We ran DFT (PBEsol) on KVCl6 (space group Imm2) and found that its mean atomic volume is 27 Å³ per atom.

We ran HISS on a Hf3ZrC4(1 1 0) slab (space group P4/mmm) (film 6.9 angstroms in thickness) and found that its average DOS within approximately ±0.2 eV of the Fermi level is 0.070 states/eV per atom.

We ran MACE-MPA-0 (machine-learned potential) on the (010) surface of Ca2GaSi (space group Amm2) (13.2 Å film) and found that its specific surface energy is 0.8 J/m².

When a Zr dopant on a Hf site (Zr(Hf)) in HfVCo4 (space group F-43m) (1 in every 4 substituted) is calculated with OFR2, the average DOS within approximately ±0.4 eV of the Fermi level is 1.322 states/eV per atom, the spin polarization around the Fermi energy is 1.66 % and the max. atomic spin moment m_s is 1.430 μ_B.

When Ir2CoNi (space group I4/mmm) is calculated with r2SCAN meta-GGA, the average DOS within approximately ±0.4 eV of the Fermi level is 1.046 states/eV per atom, the spin polarization around the Fermi energy is 10.14 % and the max. atomic spin moment m_s is 2.031 μ_B.

When Cd substituting for Ti in tetragonal SrTiO3 (space group I4/mcm) (1 in 8) is calculated with PET-OMat-S (machine-learned potential), the substitution energy E_sub is 9.8 eV.

We ran HSE12s on an Au dopant on a Pt site (Au(Pt)) in PtPd3 (space group P-6m2) (11.1% Au-doped) and found that its average DOS within approximately ±0.4 eV of the Fermi level is 1.237 states/eV per atom.

We ran r2SCAN meta-GGA on Ta4Pt2CoNiCu4Al4 (space group I-42m) (remark: doubtful: the k-mesh, or the interpolation on it, may be too coarse) and found that its cell length a is 6.044 Å and its lattice constant c is 12.39 Å.

We ran PET-OMAD-S+D3(BJ) (machine-learned potential) on MgHgPbSiP4 (space group I-4) and found that its ΔH_f is 0.0 eV per atom.

When Bi2Sb2STe5 (space group Cm) is calculated with MN12-SX, the theoretical largest eigenvalue gap in the neighborhood of the Fermi level is 0.838 eV and the theoretical occupied-unoccupied gap is 0.838 eV.

When Ge substituting for In in Sc3InO2 (space group Pmmn) (1 in 4) is calculated with r2SCAN meta-GGA, the cell length a is 3.515 Å, the b is 10.35 Å, the lattice constant c is 5.872 Å, the average distance from the impurity site to the 6 nearest atoms is 2.947 Å and the relative change in volume per atom is -1.162 %.

When a neutral In vacancy defect (Vac(In)) (10-fold site) in Ba3In5 (space group P63/mmc) (32-atom simulation cell) is calculated with HSE06 hybrid DFT, the average DOS within approximately ±0.4 eV of the Fermi level is 0.456 states/eV per atom.

We ran DFT-LDA on CoNi2 (space group Immm) and found that its net magnetic moment μ is 0.9 μ_B/atom.

When a (11-20) film of Ta2Nb2C3 (about 8 Å thick (on the ordered crystal's own axes)) is calculated with r2SCAN meta-GGA, the theoretical energy band gap is 0.0 eV.

When Co2Ni3Ru3Ge2Si6 (space group P1) is calculated with HSE06 hybrid DFT, the average DOS within approximately ±0.4 eV of the Fermi level is 0.165 states/eV per atom.

When a Cs4RbCuSb2(10-10) slab (space group R-3m) (film 9.1 angstroms in thickness) is calculated with r2SCAN meta-GGA, the specific surface energy is 0.3 J/m².